Calculated properties

Formula & Space group & Method & Average Zn-site bond length (4 nearest neighbors) [Å] \\
\hline
monoclinic Zn₃Sr₂BaO₆ & C2, monoclinic & LDA & 1.930 \\
monoclinic ordered Zn₀.₇₅Hg₀.₂₅S₀.₅Se₀.₅ & Cm, monoclinic & r²SCAN & 2.412 \\
monoclinic Sn₂Zn₂GeO₈ & C2/m, monoclinic & r²SCAN & 1.960 \\
ZnHg3Te4 & Cm & GGA-PBEsol & 2.675 \\
Zn2SSe & Cm & r²SCAN & 2.394 \\
monoclinic ordered Cd₀.₆₂₅Zn₀.₃₇₅Te & Cm, monoclinic & GGA-PBE & 2.701 \\